* orthorhombic MgHf2In3 (Cmmm): DFT-r2SCAN minimum In–In interatomic distance 3.03 angstrom, nearest-neighbour bond length d(Hf–In) 3.06 angstrom, nearest-neighbour bond length d(Mg–In) 3.06 angstrom
* Mn(NH3)2Br2 (C2/m): r2SCAN+U+rVV10 nearest-neighbour bond length d(N–H) 1.02 angstrom, nearest-neighbour bond length d(Mn–N) 2.18 angstrom, nearest-neighbour bond length d(H–Br) 2.63 angstrom
* monoclinic Cr3Am(BO3)4 (C2): r2SCAN+U nearest-neighbour bond length d(B–O) 1.36 angstrom, nearest-neighbour bond length d(Cr–O) 1.94 angstrom, nearest-neighbour bond length d(Am–O) 2.38 angstrom
* orthorhombic Ba2MnScSe5 (Cmc2_1): r2SCAN+rVV10 nearest-neighbour bond length d(Mn–Se) 2.39 angstrom, nearest-neighbour bond length d(Sc–Se) 2.59 angstrom, nearest-neighbour bond length d(Ba–Se) 3.22 angstrom
* triclinic V3O2F6 (P-1): r2SCAN+U nearest-neighbour bond length d(V–O) 1.67 angstrom, nearest-neighbour bond length d(V–F) 1.92 angstrom
* orthorhombic ZrCu7In5 (Imm2): DFT-r2SCAN minimum Cu–Cu interatomic distance 2.52 angstrom, nearest-neighbour bond length d(Cu–In) 2.59 angstrom, nearest-neighbour bond length d(Zr–In) 2.96 angstrom
* monoclinic BaNd2Mo4O16 (C2/c): DFT-r2SCAN nearest-neighbour bond length d(Mo–O) 1.71 angstrom, nearest-neighbour bond length d(Nd–O) 2.39 angstrom, nearest-neighbour bond length d(Ba–O) 2.71 angstrom
* trigonal NaAgIrF6 (P-31c): DFT-r2SCAN nearest-neighbour bond length d(Ir–F) 1.95 angstrom, nearest-neighbour bond length d(Na–F) 2.29 angstrom, nearest-neighbour bond length d(Ag–F) 2.43 angstrom